Computed values

## free-standing 2H-MoTe2 monolayer with Y at the Mo site
dielectric-dependent range-separated hybrid r²SCAN results
remark: a charge is only barely stable
most positive stable charge state: 1 e
lowest accessible stable charge state q: -2 e

## alpha-Al2O3 (R-3c), Pt on Al's site
hybrid DFT (HSE06) results
remark: a charge may not be stable; the carriers may be the host's own
highest stable charge state: 2 e

## In3AlAs4 (P-43m, #215), nickel interstitial defect, an ordered alloy
r²SCAN+rVV10 with HSE06 band edges results
remark: a lower state may be missing
highest stable charge state: 1 e
lower end of the stable charge-state range: 0.00 e

## zinc-blende GaAs, substitutional bismuth impurity at the gallium site
hybrid DFT (HSE06) results
highest stable charge state: 2 e
lower end of the stable charge-state range: 0.00 e

## cubic InAs (F-43m, #216), substitutional boron impurity at the arsenic site
hybrid DFT (HSE06) results
remark: a further charge may be stable; this method missed its lab check
highest stable charge state: 0.00 e

## zinc-blende GeSi (F-43m), Rh on Ge's site
hybrid DFT (HSE06) results
highest stable charge state: 1 e
lower end of the stable charge-state range: -1 e

## zinc-blende SiC, substitutional zinc impurity at the silicon site
hybrid DFT (HSE06) results
remark: a charge may not be stable
highest stable charge state: 1 e
lower end of the stable charge-state range: -2 e

## zinc-blende AlAs, substitutional boron impurity at the arsenic site
r²SCAN with HSE06 band edges results
remark: a further charge may be stable
highest stable charge state: 0.00 e
lower end of the stable charge-state range: -2 e

## YAl3N4 (Cm), interstitial Ni, an ordered alloy
r²SCAN with HSE06 band edges results
remark: a lower state may be missing; a further charge may be stable; the carriers may be the host's own; a charge may not be stable
highest stable charge state: 3 e

## zinc-blende ZnSe (F-43m), interstitial P
hybrid DFT (HSE06) results
remark: a lower state may be missing; a charge may not be stable; a further charge may be stable; this method missed its lab check
highest stable charge state: 3 e

## rutile MgF2 (P42/mnm), H on F's site
hybrid DFT (HSE06) results
highest stable charge state: 2 e
lower end of the stable charge-state range: 0.00 e

## C-type Dy2O3, substitutional hydrogen impurity at the oxygen site
hybrid DFT (HSE06) results
remark: a further charge may be stable; this method missed its lab check
highest stable charge state: 1 e
lower end of the stable charge-state range: -1 e

## hexagonal La2O3 (P-3m1, #164), substitutional germanium impurity at the lanthanum site
hybrid DFT (HSE06) results
remark: this method missed its lab check
highest stable charge state: 1 e
lower end of the stable charge-state range: -1 e

## rutile SnO2, substitutional potassium impurity at the tin site
hybrid DFT (HSE06) results
highest stable charge state: 1 e
lower end of the stable charge-state range: -3 e

## wurtzite AlN (P63mc, #186), substitutional scandium impurity at the aluminum site
DD-RSH-CAM results
highest stable charge state: 1 e

## rutile TiO2, tantalum interstitial defect
r²SCAN with HSE06 band edges results
remark: a lower state may be missing; the guest may have taken a host atom's site; a further charge may be stable
highest stable charge state: 5 e

## greenockite (CdS), substitutional germanium impurity at the sulfur site
DD-RSH-CAM results
remark: a further charge may be stable
highest stable charge state: 4 e

## hafnon (HfSiO4), substitutional titanium impurity at the silicon site
r²SCAN with HSE06 band edges results
remark: a further charge may be stable; this method missed its lab check
highest stable charge state: 0.00 e

## cuprite Cu2O, substitutional gadolinium impurity at the copper site
hybrid DFT (HSE06) results
remark: a further charge may be stable
highest stable charge state: 2 e
lower end of the stable charge-state range: 0.00 e

## ZnInGaO4 (R3m), Hf on Ga's site
DD-RSH-CAM results
remark: a further charge may be stable; this method missed its lab check
highest stable charge state: 1 e
lower end of the stable charge-state range: 0.00 e

## 2H-MoSe2, carbon interstitial defect
r²SCAN+rVV10 with HSE06 band edges results
remark: a lower state may be missing; a further charge may be stable
highest stable charge state: 0.00 e
lower end of the stable charge-state range: -2 e

## 2H-MoS2 (P63/mmc, #194), substitutional chromium impurity at the molybdenum site
r²SCAN+rVV10 with HSE06 band edges results
remark: this method missed its lab check
highest stable charge state: 0.00 e
lower end of the stable charge-state range: -1 e

## monoclinic As2Se3 (P21/c), Hf on As's site, on the 4e site with 3 Se neighbours at a mean 2.42 Å
DD-RSH-CAM results
remark: this method missed its lab check
highest stable charge state: 1 e

## h-BN (P63/mmc, #194), substitutional scandium impurity at the boron site
r²SCAN+rVV10 with HSE06 band edges results
highest stable charge state: 1 e
lower end of the stable charge-state range: -1 e

## α-SnO (P4/nmm), interstitial H
DD-RSH-CAM results
remark: a further charge may be stable; this method missed its lab check
highest stable charge state: 1 e
lower end of the stable charge-state range: 0.00 e

## Bi adsorbed on free-standing single-layer InSe
dielectric-dependent range-separated hybrid r²SCAN results
most positive stable charge state: 1 e
lowest accessible stable charge state q: 0.00 e

## α-TeO2 (P41212, #92), substitutional tin impurity at the tellurium site
hybrid DFT (HSE06) results
remark: a further charge may be stable
highest stable charge state: 0.00 e
lower end of the stable charge-state range: -2 e

## zinc-blende GaP, substitutional tin impurity at the phosphorus site
r²SCAN with HSE06 band edges results
remark: this method missed its lab check
highest stable charge state: 1 e
lower end of the stable charge-state range: -1 e

## α-quartz SiO2 (P3221, #154), substitutional yttrium impurity at the silicon site
r²SCAN with HSE06 band edges results
remark: a further charge may be stable; this method missed its lab check
highest stable charge state: 1 e
lower end of the stable charge-state range: -1 e

## tetragonal PbTiO3 (P4mm, #99), substitutional sodium impurity at the lead site
DD-RSH-CAM results
remark: this method missed its lab check
highest stable charge state: 0.00 e
lower end of the stable charge-state range: -1 e

## HfZrO4 (Cmmm), Au on Hf's site
r²SCAN with HSE06 band edges results
highest stable charge state: 1 e
lower end of the stable charge-state range: -3 e

## zinc-blende InP (F-43m, #216), silicon interstitial defect
r²SCAN+rVV10 with HSE06 band edges results
remark: a lower state may be missing
highest stable charge state: 2 e